Calculated properties

rev-vdW-DF2 predicts that the reaction Ru(C2H5)Cp(CO)2* → Ru(cyclo[CCHCHCHCH])(C2H5)(CO)2* + H* on Ru(0001) precovered with 10.1 O per nm² (1.59 nm² cell) (remark: this method missed its lab check on clean surfaces' barriers) has an activation barrier from the adsorbed reactant of 1.24 eV.
RPBE gives a single Mo adatom on Rh(111) with a quarter monolayer of N (remark: not checked against measurements; the added element's arrangement is assumed) a hopping diffusion barrier in the easiest direction of 1.074 eV.
BEEF-vdW on rev-vdW-DF2 geometries gives an ordered monolayer of the carboxylic acid C11H5F17O2 (R-COOH → RCOO* + ½ H2, R = 1H,1H,2H,2H-perfluorodecyl) on bare Pt(111) (2.5 molecules per nm², 1 per cell) (remark: not checked against measurements) a reaction energy per molecule (from the uncoated surface and the gas, negative if favourable) of -0.75 eV and a work function of the uncoated surface of 5.92 eV.
r²SCAN+rVV10//rev-vdW-DF2 predicts that Al(acac)(CH3)2 adsorbed on Al-terminated Ni2Al3(10-11) (acac: acetylacetonate) (remark: the same calculation in rev-vdW-DF2 missed its lab check on binding energies) has a harmonic free energy of adsorption at 10 Pa (200 °C) of -1.36 eV, a harmonic free energy of adsorption at 10 Pa (300 °C) of -1.03 eV and a harmonic free energy of adsorption at 10 Pa (400 °C) of -0.70 eV.
a collision-limit estimate on CCSD(T)//PBE0-D3(BJ) gives the gas-phase reaction WOF4(PH3) → WOF4 + PH3 (remark: not checked against measurements) a log10 of an upper bound on the high-pressure rate constant in s⁻¹ (200 °C) of 11.8 and a log10 of an upper bound on the high-pressure rate constant in s⁻¹ (300 °C) of 12.6.
rev-vdW-DF2 predicts that an ordered monolayer of the alkene C9H10 (Si-H* + R-CH=CH2 → Si-CH2CH2R*, R = benzyl) on (111) face of Si with one Si–H bond per top-layer atom (3.91 molecules per nm², 2 per cell) (remark: not checked against measurements) has a reaction energy per molecule (from the uncoated surface and the gas, negative if favourable) of -1.82 eV and a reaction energy per area (from the uncoated surface and the gas, negative if favourable) of -7.1 eV/nm².
DFT-r2SCAN gives an H on metal at an O vacancy holding two H (charge 0) in non-crystalline In-Ga oxide of metal composition In:Ga = 3:1 (remark: such values missed their lab check, which had only other elements; a learned potential made the glass) a size of the quadrupole coupling C_Q of ²H (mean over 16 sites) of 0.070 MHz, a size of the quadrupole coupling C_Q of ²H (lowest of 16 sites) of 0.032 MHz, a size of the quadrupole coupling C_Q of ²H (highest of 16 sites) of 0.106 MHz, a scatter (1σ) of the size of the quadrupole coupling C_Q of ²H (over 16 sites) of 0.021 MHz, a size of the quadrupole coupling C_Q of ²H (mean over the 6 sites where it's bonded to 2 In) of 0.058 MHz and a size of the quadrupole coupling C_Q of ²H (mean over the 7 sites where it's bonded to 1 In and 1 Ga) of 0.082 MHz.
LAK on r²SCAN+rVV10 geometries predicts that Mn-doped 2H-WSe2 (P63/mmc) with 4.17% of W sites substituted (6.7×10²⁰ cm⁻³) (bulk layered crystal, periodic array of neutral dopants, at the undoped r2SCAN+rVV10 lattice, site symmetry mm2, no spin-orbit coupling) (remark: not checked against measurements; another form is close in energy, and other methods may prefer it) has a shift on doping of the fourth-lowest level into which the conduction band edge splits (majority spin) of 0.269 eV and a spectral weight of the fourth-lowest level into which the conduction band edge splits (majority spin) of 15 %.
DFT-HSE06 gives a defect pair of Cu in an interstitial position and Ga substituting for Si (Cu_i–Ga_Si) in alpha-quartz SiO2 (charge +1, spin 1/2, about C1 symmetry, nucleus: Si with 4 O at 1.59 to 1.64 Å, 2.82 Å from the atom with the most spin) (remark: the isotropic part lacks core polarization) a principal ²⁹Si hyperfine value (smallest in size) of 1.07 MHz, a principal ²⁹Si hyperfine value (middle in size) of 2.19 MHz and a principal ²⁹Si hyperfine value (largest in size) of 3.32 MHz.
DFT-r2SCAN gives WC (space group P-6m2) (WC-type structure, in biaxial tension in (10-10), equal strains in the plane, free along its normal) a biaxial modulus (at small strain) of 925 GPa.
r²SCAN+rVV10 gives tetragonal (P4mm) KNbO3(001) sandwiched between short-circuited Fe(001) electrodes (17 cation planes thick, ending in KO, bcc Fe strained to fit the film, abrupt single-domain model, planes counted from the interface that the polarization points away from) (remark: not checked against measurements) a density of states at the Fermi level in cation plane 7 of 2.1e-05 per eV per cation, a density of states at the Fermi level in cation plane 8 of 0.0022 per eV per cation, a density of states at the Fermi level in cation plane 9 of 9.7e-05 per eV per cation, a density of states at the Fermi level in cation plane 10 of 0.010 per eV per cation, a density of states at the Fermi level in cation plane 11 of 0.00047 per eV per cation and a density of states at the Fermi level in cation plane 12 of 0.050 per eV per cation.
collision-limit rate theory on PW6B95-D3(BJ)//ωB97X-D3(BJ) predicts that the gas-phase reaction TaH3Cl2 + H2 → TaH4Cl + HCl (remark: the same calculation in ωB97M-V missed its lab check on rates; no saddle was found, and the real rate may be far lower) has a log10 of an upper bound on the rate constant in cm³ molecule⁻¹ s⁻¹ (100 °C, high-pressure limit) of -35.8, a log10 of an upper bound on the rate constant in cm³ molecule⁻¹ s⁻¹ (200 °C, high-pressure limit) of -29.8, a log10 of an upper bound on the rate constant in cm³ molecule⁻¹ s⁻¹ (300 °C, high-pressure limit) of -25.9 and a log10 of an upper bound on the rate constant in cm³ molecule⁻¹ s⁻¹ (400 °C, high-pressure limit) of -23.2.